Simulation summary

Calculations on the tetragonal LaOCl(001)/cubic GaAs(110) heterointerface, lattice match 2 with r²SCAN+rVV10 with HSE06 band edges yield a valence offset (film less substrate) of -2.79 eV and a conduction offset (film less substrate) of 1.50 eV.
With r²SCAN+rVV10, we obtain for tetragonal YPO$_{4}$(110) on 4H SiC(10-10) a work of separation of 0.938 J/m², a shortest distance across of 1.55 Å and an interface dipole of -0.889 eV.
With r²SCAN+rVV10, we obtain for monolayer GaSe on Ni(100) a unrelaxed work of separation of 1.13 J/m², a spacing of 2.17 Å, a work function of the contact of 5.05 eV and a change of vacuum level on adding the sheet of -0.765 eV.
With r²SCAN+rVV10, we obtain for hexagonal WN(10-10) on tetragonal MgSb$_{2}$O$_{6}$(100) a shortest distance across of 1.74 Å and an interface dipole of -0.924 eV.
With r²SCAN+rVV10, we obtain for orthorhombic SrRuO$_{3}$(010) on orthorhombic CaSnO$_{3}$(010) (remark: this method failed a lab check: work of separation) a work of separation of 2.96 J/m².
With r²SCAN, we obtain for trigonal NiTaB (space group P-3m1) a volume of 11.7 Å³ per atom.
Calculations on Nb(110)/BeO(11−20) (wurtzite type) with r²SCAN+rVV10 yield a spacing of 2.12 Å.
With r²SCAN+rVV10, we obtain for hexagonal AlN(0001)B on hexagonal MoS$_{2}$(0001), lattice match 2 a work of separation of 0.825 J/m², a shortest distance across of 2.62 Å and an interface dipole of -0.112 eV.
Calculations on hexagonal Ta$_{2}$GaC(0001) on rhombohedral GaF$_{3}$(01-12) with r²SCAN+rVV10 (remark: this method failed a lab check: work of separation) yield a work of separation of 1.87 J/m².
Calculations on R-3m Cs2O(0001) on Fd-3m C(111), fit 4 with r²SCAN+rVV10 with HSE06 band edges yield a valence offset (film less substrate) of 1.88 eV and a conduction offset (film less substrate) of -1.16 eV.
With r²SCAN+rVV10, we obtain for cubic Co$_{2}$MnSi(111) on trigonal MgO$_{2}$H$_{2}$(0001) a shortest distance across of 2.07 Å and an interface dipole of 3.21 eV.
With a dielectric-dependent hybrid with spin–orbit coupling, we obtain for the BaTiO$_{3}$–K$_{0.5}$Ag$_{0.5}$TaO$_{3}$ heterointerface, strained to SrTiO$_{3}$ (001) a hole barrier from the first layer into the second of 0.0613 eV, a calculated first layer's gap of 3.20 eV and a calculated second layer's gap of 3.50 eV.